Computed values

With HSE06@PBE, we obtain for the (001) surface of Ruddlesden-Popper Ba2ZrO4 [I4/mmm] (20.2 Å film) a calculated band-gap energy of 4.2 eV.